PBEsol gives Cu-site Au (site 2 of 2) in Ba1 Cu1 Sr1 (No. 1) (1 in 12) a unit-cell parameter a of 4.350 Å, a b lattice parameter of 7.420 Å, a c of 8.045 Å, a ⟨dNN⟩ (dopant site, 2-fold coordination) of 2.602 Å and an atomic volume change ΔΩ/Ω0 of 0.461 %. LMBJ gives Al3 As1 In2 P4 (No. 44) (remark: doubtful) an average electron effective mass of 0.39 m_e.